First-principles data

With r²SCAN, we obtain for Rh2O3 (space group R-3c) a density of 7.97 g/cm³ and a cohesive energy of 4.77 eV/atom. As measured, it has a density of 8.02 g/cm³ (I, corundum, 298 K, X-ray density).
With r2SCAN+U, we obtain for LiNi2MnO4 (space group I4/mmm) a volume of 9.1 Å³/atom.
With a learned potential, on slabs that it relaxed and DFT didn't, we obtain for AuZrTe5 (space group Cmcm) a mean surface energy of the equilibrium shape, from slabs that a learned potential relaxed and DFT didn't of 0.28 J/m², a share of the equilibrium shape on its main form of face, from slabs that a learned potential relaxed and DFT didn't of 57 %, a flatness of the equilibrium shape, from slabs that a learned potential relaxed and DFT didn't of 3.73, an elongation of the equilibrium shape, from slabs that a learned potential relaxed and DFT didn't of 1.12 and a sphericity of the equilibrium shape, from slabs that a learned potential relaxed and DFT didn't of 0.70.
With r²SCAN, we obtain for cubic NiAsP (space group P2_13, cubic) a volume of 14.6 Å³/atom.